DFT results

CsRbHOCl [P1, No. 1], (001) in-plane biaxial strain of +1.5%, no out-of-plane cell relaxation / GAM / elastic strain energy 0.786 meV per atom / mean biaxial stress (tension positive) 0.590 GPa
CuInSSe [I212121, No. 24], -0.75% uniaxial strain parallel to [001] / DFT-r2SCAN / elastic strain energy 0.168 meV per atom / uniaxial stress (+ tensile, − compressive) -0.316 GPa
ordered LiNbSe1.5S0.5 [P3m1, No. 156], -1.5% uniaxial strain parallel to [11-20] / DFT-PBEsol / elastic strain energy 1.901 meV per atom / uniaxial stress (+ tensile, − compressive) -2.411 GPa
KTlI2 [R3m, No. 160], +4.5% uniaxial strain parallel to [11-20] / WC / elastic strain energy 2.031 meV per atom / uniaxial stress (+ tensile, − compressive) 0.338 GPa
ordered Sc0.25In0.25Al0.5N [R-3m, No. 166], (0001) in-plane biaxial strain of -3.6%, no out-of-plane cell relaxation / DFT-PBEsol / elastic strain energy 51.82 meV per atom / mean biaxial stress (tension positive) -24.40 GPa
Y6Co4NiPd [I4/mmm, No. 139], -2.4% uniaxial strain parallel to [100] / PET-OMat-S (machine-learned potential) / elastic strain energy 3.124 meV per atom / uniaxial stress (+ tensile, − compressive) -2.131 GPa
SrCdBiF [P4/nmm, No. 129], +2% axial strain along [110] at fixed cross-section / PET-OMat-S (machine-learned potential) / elastic strain energy 1.703 meV per atom / uniaxial stress (+ tensile, − compressive) 1.054 GPa
ordered Cd0.25Zn0.75Te [P-4m2, No. 115], (001)-plane biaxial strain: +0.8% / DFT (LDA) / elastic strain energy 0.639 meV per atom / mean biaxial stress (tension positive) 0.435 GPa
ordered AlAs0.5Sb0.5 [I-42d, No. 122], (001)-plane biaxial strain: -1.2% / PET-MAD-S 1.6 (machine-learned potential) / elastic strain energy 2.102 meV per atom / mean biaxial stress (tension positive) -1.089 GPa
KNa2LaI6 [R3, No. 146], (0001)-plane biaxial strain: +1.5% / DFT-r2SCAN / elastic strain energy 1.106 meV per atom / mean biaxial stress (tension positive) 0.269 GPa
ε-diindium trisulfide, [0001]–[1-100] shear strain: +4.5% / DFT-r2SCAN / elastic strain energy 3.125 meV per atom / shear stress σs 0.989 GPa
ordered Hg0.2Cd0.8S0.2Te0.8 [R3m, No. 160], (0001)-plane biaxial strain: -0.8% / DFT-PBEsol / elastic strain energy 0.974 meV per atom / mean biaxial stress (tension positive) -0.607 GPa